Task: estimate the r2SCAN meta-GGA result for orthorhombic TmZr2Sn (Cmcm) (remark: 4f moments left out).
Answer: net magnetic moment μ 0.00 μB/atom

Task: estimate the r2SCAN meta-GGA result for beta-MgPd3 (Pm-3m).
Answer: atomic volume 15.2 Å³ per atom

Q: What does DFT (PBEsol) give for tetragonal Nb3Se2 (I4/mmm)?
A: The electrical resistivity due to phonon scattering at 300 K along the least resistive direction is 16.73 μΩ-cm, the ratio of the resistivity along the least conductive direction to that along the most conductive is 10.73, the phonon-limited electrical resistivity at 77 K from the Ziman formula is 3.49 μΩ-cm, the phonon-limited TCR at 300 K is 0.365 % per K, the τ_Drude(300 K) is 11.6 fs and the Drude plasma frequency ωp from PBEsol is 4.20 eV.

Task: estimate the r2SCAN+rVV10 result for orthorhombic BiRhTe (Pca21).
Answer: atomic volume 23.3 Å³ per atom